crystal; case; functional; remark; result
amorphous Ga-Zn-O with Ga:Zn = 2:1; "O atom (bonded to 1 Ga and 2 Zn; 2.41 Å from the defect) at interstitial H (charge -1; as H on metal; nearest metals Zn at 1.6 Å, Zn at 1.7 Å, Zn at 2.8 Å, Ga at 3.0 Å and Zn at 3.1 Å)"; r²SCAN; "such values missed their lab check; a learned potential made the glass; usually not the lowest form at this charge"; "quadrupole coupling C_Q of ¹⁷O 6.03 MHz; field-gradient asymmetry η 0.68"
amorphous In2O3 (a-In2O3); "O atom (bonded to 4 In; 2.76 Å from the defect) at an O vacancy holding one H (charge +1; as H on metal; the missing O was bonded to 4 In; nearest metals In at 2.0 Å, In at 2.4 Å, In at 2.5 Å, In at 2.6 Å and In at 3.4 Å)"; LAK on r²SCAN geometries; "such values missed their lab check; a learned potential made the glass"; quadrupole coupling C_Q of ¹⁷O 3.60 MHz
amorphous Ga-Zn oxide (Ga:Zn = 1:2); "O atom (bonded to 2 Ga and 2 Zn; to 2 Ga and 1 Zn without the defect; 3.67 Å from the defect) at interstitial H (charge -1; as H on metal; nearest metals Ga at 1.7 Å, Zn at 1.7 Å, Ga at 2.6 Å, Zn at 2.9 Å and Zn at 3.3 Å)"; LAK on r²SCAN geometries; "such values missed their lab check; a learned potential made the glass; usually not the lowest form at this charge"; quadrupole coupling C_Q of ¹⁷O -2.56 MHz
amorphous In-Ga-Zn oxide (In:Ga:Zn = 2:3:1); O atom (bonded to 2 In and 1 Ga at 1.86 to 2.18 Å), defect-free, quenched sample 7; LAK on r²SCAN geometries; "such values missed their lab check; a learned potential made the glass"; quadrupole coupling C_Q of ¹⁷O 4.71 MHz
amorphous In-Ga oxide (In:Ga = 3:1); "O atom (bonded to 2 In and 1 Ga; 2.79 Å from the defect) at interstitial H (charge -1; as H on metal; nearest metals Ga at 1.6 Å, In at 2.4 Å, In at 3.1 Å, In at 3.3 Å and Ga at 3.6 Å)"; LAK on r²SCAN geometries; "such values missed their lab check; a learned potential made the glass; usually not the lowest form at this charge; includes a lasting rearrangement of the glass"; quadrupole coupling C_Q of ¹⁷O 5.26 MHz
a-InGaZnO (In:Ga:Zn = 10:1:1); "O atom (bonded to 3 In; 2.97 Å from the defect) at two interstitial H from a split H2 (charge 0; as one H on metal and a hydroxyl; the metals nearest to either H are In at 1.9 Å, In at 2.0 Å, In at 2.5 Å, In at 2.6 Å and In at 2.7 Å)"; HSE06 on r²SCAN geometries; "such values missed their lab check; a learned potential made the glass"; quadrupole coupling C_Q of ¹⁷O 5.90 MHz
amorphous Ga-Zn oxide (Ga:Zn = 1:1); "O atom (neighbours Ga at 1.88 Å (which has 3 O), Ga at 1.92 Å (5 O), Zn at 1.99 Å (4 O); 1.79 Å from the defect) at an O vacancy with one H 4.0 Å away (charge -1; as H on metal; the missing O was bonded to 2 Ga and 2 Zn; the metals nearest to the vacant site are Ga at 1.3 Å, Zn at 1.8 Å, Zn at 2.1 Å, Zn at 3.2 Å and Zn at 3.4 Å)"; LAK on r²SCAN geometries; "such values missed their lab check; a learned potential made the glass; metals trap two of the electrons; the sign means little, as η is near 1"; "quadrupole coupling C_Q of ¹⁷O 4.11 MHz; field-gradient asymmetry η 0.93"
amorphous In-Ga-Zn oxide (In:Ga:Zn = 1:4:1); "O atom (bonded to 1 Ga and 2 Zn; 3.01 Å from the defect) at an O vacancy holding one H (charge -1; as H on metal; the missing O was bonded to 1 In and 2 Ga; nearest metals In at 1.7 Å, Ga at 1.9 Å, Ga at 1.9 Å, Ga at 3.2 Å and Ga at 3.6 Å)"; r²SCAN; "such values missed their lab check; a learned potential made the glass; metals trap two of the electrons, and in HSE06 such forms are almost never as stable as charge +1"; "quadrupole coupling C_Q of ¹⁷O 5.42 MHz; field-gradient asymmetry η 0.76"
a-InGaZnO (In:Ga:Zn = 2:1:2); "O atom (bonded to 2 In and 2 Zn; 3.50 Å from the defect) at interstitial H (charge +1; as a hydroxyl; nearest metals Zn at 2.5 Å, Zn at 2.6 Å, In at 2.8 Å, In at 2.8 Å and In at 3.2 Å)"; LAK on r²SCAN geometries; "such values missed their lab check; a learned potential made the glass; includes a lasting rearrangement of the glass"; quadrupole coupling C_Q of ¹⁷O 1.99 MHz
amorphous Ga-Zn-O with Ga:Zn = 1:5; "O atom (bonded to 1 Ga and 3 Zn; 2.87 Å from the defect) at an O vacancy (charge 0; the missing O was bonded to 1 Ga and 3 Zn; nearest metals Ga at 1.4 Å, Zn at 1.7 Å, Zn at 2.0 Å, Zn at 2.3 Å and Zn at 3.4 Å)"; LAK on r²SCAN geometries; "such values missed their lab check; a learned potential made the glass"; quadrupole coupling C_Q of ¹⁷O -1.98 MHz
amorphous In-Ga oxide (In:Ga = 1:2); O atom (bonded to 1 In and 2 Ga at 1.83 to 2.12 Å) (the higher in coupling of 2 such), defect-free, quenched sample 3; LAK on r²SCAN geometries; "such values missed their lab check; a learned potential made the glass"; quadrupole coupling C_Q of ¹⁷O 4.54 MHz
amorphous In-Ga-O with In:Ga = 1:5; "O atom (bonded to 3 Ga; 3.88 Å from the defect) at interstitial H (charge +1; as a hydroxyl; nearest metals Ga at 2.3 Å, Ga at 2.6 Å, Ga at 2.8 Å, Ga at 2.8 Å and Ga at 2.8 Å)"; LAK on r²SCAN geometries; "such values missed their lab check; a learned potential made the glass"; quadrupole coupling C_Q of ¹⁷O 5.68 MHz